DFT results

RhNiCuZn (space group F-43m), (110) surface, 6.1 Å film by vdW-DF-cx (remark: doubtful: the smearing may have much effect on the result) => net magnetic moment μ 0.02 μB/atom
NpFe2Ge2 (space group I4/mmm) by r2SCAN+SOC => net magnetic moment μ 1.58 μB/atom
NiMnCo$_{6}$Fe$_{8}$ (space group Fmmm) by r2SCAN => net magnetic moment μ 2.39 μB/atom
(001)-oriented Ir$_{2}$V surface (space group I4$_{1}$/amd), 17.3 Å film by LDA => net magnetic moment μ 0.00 μB/atom
V$_{2}$NbS$_{6}$ (space group P$\bar{3}$1m) by LDA+SOC => net magnetic moment μ 0.11 μB/atom
CuNi, (001)-cut slab, about 12 Å thick, with Ag for the outermost Cu by r2SCAN => net magnetic moment μ 0.18 μB/atom
FrVTe2 (space group C2/c), (100) surface, 11.3 Å film by r2SCAN+D3(BJ)-ATM => net magnetic moment μ 0.50 μB/atom
(110)-oriented NiPd$_{2}$CoFe$_{4}$ surface (space group P4mm), 9.4 Å film by PBEsol => net magnetic moment μ 1.81 μB/atom
(110)-oriented AmP surface (space group Fm$\bar{3}$m), 11.9 Å film by HSEsol => net magnetic moment μ 3.00 μB/atom
Ni$_{8}$Co$_{4}$Mn (space group C2/m) by r2SCAN => net magnetic moment μ 1.25 μB/atom
(100)-oriented GaNi$_{2}$AgF$_{8}$ surface (space group Cmmm), 10.0 Å film by r2SCAN => net magnetic moment μ 0.33 μB/atom
(11$\bar{2}$0)-oriented NiFe$_{2}$Mn surface (space group R$\bar{3}$m), 6.1 Å film by HISS => net magnetic moment μ 2.38 μB/atom
(001)-oriented NbVO$_{4}$ surface (space group I4$_{1}$/a), 12.6 Å film by HISS => net magnetic moment μ 0.33 μB/atom
AlNiCoRu (space group I$\bar{4}$m2) by PBEsol => net magnetic moment μ 0.59 μB/atom
Mn2Ga2AlIn (space group Amm2) by AM05 => net magnetic moment μ 0.45 μB/atom
GaNiO$_{3}$, (001)-cut slab, about 9 Å thick ({0001} on the underlying hexagonal axes), with Sc for the outermost Ga by PBEsol => net magnetic moment μ 0.20 μB/atom